First-principles data

## P on Si's site near the interface of SiO2 on the polar faces of 4H-SiC, 2.3 Å into the amorphous SiO2 from interface 2, the C face, (000-1), of 4H-SiC against SiO2, at a site bonded to 1 C + 3 O
DFT (r2SCAN) results
remark: one site in one model; a metastable level in HSE06; the same calculation in HSE06 missed its lab check
Fermi level above the 4H-SiC VBM at which charge states 0 and -1 have equal formation energy: 1.86 eV